{"formula": "intermetallic MgPd₂", "sg": "Pnma", "xc": "DFT (r2SCAN)", "D_calc [g cm⁻³]": 8.59, "energy relative to the most stable decomposition products [meV per atom]": -12, "atomisation energy per atom [eV atom⁻¹]": 3.89, "DOS at EF [per eV per atom]": 0.20}
{"formula": "In3AlBi4", "sg": "P-43m", "xc": "r2SCAN+rVV10", "D_calc [g cm⁻³]": 7.56, "energy relative to the most stable decomposition products [meV per atom]": 90, "atomisation energy per atom [eV atom⁻¹]": 2.66, "DOS at EF [per eV per atom]": 0.27}
{"formula": "A15 Nb₃Sn", "sg": "Pm3̄n", "xc": "DFT (r2SCAN)", "D_calc [g cm⁻³]": 8.84, "energy relative to the most stable decomposition products [meV per atom]": -69, "atomisation energy per atom [eV atom⁻¹]": 5.83, "DOS at EF [per eV per atom]": 1.38, "lab value": "density = 8.92 g/cm³ (Cr3Si type, from X-ray cell, X-ray density)"}
{"formula": "hafnium zirconium nitride (HfZr₅N₃)", "sg": "Cmmm", "xc": "DFT (r2SCAN)", "D_calc [g cm⁻³]": 7.80, "energy relative to the most stable decomposition products [meV per atom]": 2, "atomisation energy per atom [eV atom⁻¹]": 6.84, "DOS at EF [per eV per atom]": 0.42}